DFT-HSE06 gives a nearest-neighbor V$_{N}$–V$_{Al}$ pair in AlN (charge +1, spin 1/2, about C1 symmetry, nucleus: Al with 4 N at 1.88 to 1.90 Å, 4.62 Å from the atom with the most spin) a ²⁷Al C$_{Q}$ of 1.81 MHz, a η$_{Q}$ of 0.32, an integrated spin magnetization in the atom's Voronoi volume of 0.003 electrons, a s-orbital spin population in the atom's PAW sphere of 0.001 electrons, a net p-electron spin within the atom's projector augmented-wave sphere of 0.002 electrons and a d contribution to the site's PAW-sphere spin magnetisation of 0.001 electrons. DFT-HSE06 gives indium-doped wurtzite Al$_{0.83}$Sc$_{0.17}$N (2.08% of cation sites) (no applied stress, one SQS realization with cell contents Al$_{39}$Sc$_{8}$InN$_{48}$, uniformly poled (one domain)) (remark: not checked against measurements) a stiffness tensor element c$_{11}$ of 348 GPa, a stiffness tensor element c$_{12}$ of 144 GPa, a stiffness tensor element c$_{13}$ of 125 GPa, a stiffness tensor element c$_{33}$ of 287 GPa and a stiffness tensor element c$_{44}$ of 108 GPa. scalar-relativistic CCSD(T) gives a free pair of neutral sodium and indium atoms (lowest electronic state found, relative to the separated-atom limit) (remark: not checked against measurements) an interatomic potential at 1.8 Å of 4.509 eV, an interatomic potential at 2 Å of 2.280 eV, an interatomic potential at 2.2 Å of 0.961 eV, an interatomic potential at 2.4 Å of 0.216 eV and an interatomic potential at 2.6 Å of -0.313 eV. PBE0-D3(BJ)/SMD//B3LYP-D4 predicts that H$_{2}$PO$_{4}$⁻-mediated Si–O bond scission in the SiO$_{2}$ model cluster Si(OSiH$_{3}$)$_{2}$F-OSiH$_{3}$ in water (3 added explicit waters, c(etchant) = 1 mol/L, along the associative path) (remark: this method missed its lab check; in ωB97M-V/SMD it lies below a neighboring minimum, so is no barrier from that side) has a Gibbs energy of activation Δ‡G for TS1 measured from the isolated reactants (formation of the Si-O bond, 25 °C) of 37.4 kJ/mol. RPBE//rev-vdW-DF2 predicts that the reaction acac* + NH3* → Hacac* + NH2* on Mo(321) (Hacac: acetylacetone (enol), acac: acetylacetonate) has a reaction barrier referenced to the separately adsorbed reactants of 1.07 eV. RPBE predicts that Al vacancy in RuAl [Pm-3m] (remark: the same calculation in r2SCAN missed its lab check on diffusion in compounds; its lowest form is Ru vacancy plus Ru on Al's site; uses lower magnetic states in which it wasn't relaxed) has a migration energy ΔE$_{m}$ of 2.54 eV, an activation enthalpy of diffusion, ΔH$_{f}$ + ΔH$_{m}$, at stoichiometry and 300 °C of 4.90 eV and a saddle-point energy relative to the unreconstructed defect of 1.80 eV. r²SCAN + a Boltzmann size-effect model gives MgNi$_{2}$Sn [Fm$\bar{3}$m, cubic] ((110) surface orientation, [1$\bar{1}$0] transport direction, no grain boundaries, purely diffuse surface scattering) (remark: not checked against measurements; its bulk resistivity comes from a calculation that missed its lab check) an electrical resistivity as a 5 nm thin film at 295 K of 15.5 μΩ-cm, an electrical resistivity as a 10 nm thin film at 295 K of 12.0 μΩ-cm and an electrical resistivity as a 20 nm thin film at 295 K of 10.2 μΩ-cm. DFT-r2SCAN predicts that an In atom (bonded to 5 O; to 6 O without the defect; 2.73 Å from the defect) at an O vacancy holding one H (charge +1; as H on metal; the missing O was bonded to 2 In and 1 Ga; nearest metals Ga at 2.0 Å, In at 2.1 Å, In at 2.7 Å, Ga at 3.0 Å and Zn at 3.3 Å) in low-density amorphous structure of InGaZnO$_{4}$ at 5.53 grams per cubic centimetre (remark: such values missed their lab check, which had only other elements; a learned potential made the glass) has a ¹¹⁵In nuclear quadrupole coupling constant (C_Q) of 233 MHz and an asymmetry parameter η of the electric field gradient tensor of 0.53. optB88-vdW//rev-vdW-DF2 predicts that the dissociation of adsorbed SiH$_{2}$N(CH$_{3}$)$_{2}$ into adsorbed N(CH$_{3}$)$_{2}$ and SiH$_{2}$ on Si-terminated C49 TiSi$_{2}$(021) (lattice parameters a < c < b) (remark: the same calculation in rev-vdW-DF2 missed its lab check; no saddle was found on the path) has a maximum energy along the proposed reaction path, relative to the adsorbed reactant of 0.20 eV. rev-vdW-DF2 gives Ir(211) with adsorbed CCHCHCH(C)O (remark: this method missed its lab check) a reaction energy to form it from the gases CH$_{4}$, H$_{2}$O and H$_{2}$ of 4.83 eV. transition-state theory on r²SCAN+rVV10 gives (3-aminopropyl)triethoxysilane adsorbed on amorphous HfO$_{2}$ with 6.7 OH/nm² (surface cell area 1.19 nm²) (remark: not checked against measurements; one patch of a glass that a learned potential made) an Arrhenius desorption activation energy of the intact molecule at 250 °C of 1.95 eV, a log10 of the prefactor of molecular desorption in s⁻¹ at 250 °C of 21.1, a base-10 logarithm of the rate constant for desorption of the intact molecule in s⁻¹ at 150 °C of -2.1, a base-10 logarithm of the rate constant for desorption of the intact molecule in s⁻¹ at 250 °C of 2.3, a base-10 logarithm of the rate constant for desorption of the intact molecule in s⁻¹ at 350 °C of 5.3 and a base-10 logarithm of the rate constant for desorption of the intact molecule in s⁻¹ at 450 °C of 7.5. r²SCAN on r²SCAN+rVV10 geometries predicts that reacted ClF3 (split into Cl (on Al and Ni) and 3 × F (on Al)) on bare NiAl (110) substrate (surface coverage 1.08 nm⁻²) (remark: other products may be lower) has a work function Φ of the adsorbate/substrate system of 5.88 eV. DFT-r2SCAN predicts that an O vacancy in a stack of amorphous ZrO2 between TiN(001) electrodes (7.9 Å from the electrode's outer plane at interface 1, in the amorphous ZrO2, at a site bonded to 4 Zr, 8.6×10¹³ per cm²) (remark: one site in one model; only metastable here) has a Bader electron transfer from the defect to the electrode of 0.88 and a shortest distance between Zr atoms across the vacancy of 3.38 Å. rev-vdW-DF2 gives the reaction Sc(Me-amd)3* → Sc(Me-amd)2* + Me-amd* on Al/Sc-terminated Al3Sc(111) (Me-amd: N,N'-dimethylacetamidinate) (remark: this method missed its lab check) an activation barrier relative to the adsorbed reactant of 0.18 eV and an E$_{TS}$ − E(gas-phase reactant) of -2.45 eV. r²SCAN+rVV10 gives the etch step (*O)3SiF + COF2(g) → (*O)2SiF2 + *OCOF (COF2 breaking the Si-O back bond) on SiO$_{2}$(101) (α-cristobalite, 4.9 F/nm²) (cell area 1.63 nm²) a change in the slab's outward dipole per simulation cell from the unreacted surface to the products before desorption of -0.16 e Å. DLPNO-CCSD(T)/CBS//B3LYP-D4 plus ωB97M-V/SMD solvation gives aqueous Al-N scission with HF as the etching species (Al(OH)$_{2}$(H$_{2}$O)-NHAl(OH)$_{2}$(H$_{2}$O) cluster for AlN) (1 M etchant, 3 more waters treated explicitly, bond from the metal to the incoming group forms first) (remark: this method missed its lab check; the change with temperature is unreliable; the metal has fewer neighbors than in many solids, so may react far more easily than its film; the metal may hold too few waters; ωB97M-V's barriers on metals are below measured ones; forms with a further bridge, which can be much lower, were left out) a log10 of the reaction rate per bond in 1/s from the Eyring equation at 80 °C with 1 M etchant of 5.9.